Crystal  System  Method  Remark  IR intensity gain per cell, expressed as a single line of equal peak height [km/mol]
Q³ α-cristobalite SiO2(101) surface (4.9 SiOH nm⁻²)  gain peak (mostly the O-H stretch of hydrogen-bonded OH bonded to Si; the higher in wavenumber of 2 such) in the infrared difference spectrum (after less before, reacting groups only, field normal to the surface, 20 cm-1 line width) of the step O-SiMe3* + Sn(NMe2)4 → O-Sn(NMe2)3* + SiMe3(NMe2) (earlier: SiMe3(NMe2) binds at O-H and loses NMe2 as HNMe2), 1.6 nm² surface cell  r²SCAN+rVV10  not checked against measurements; the product may have lower forms  280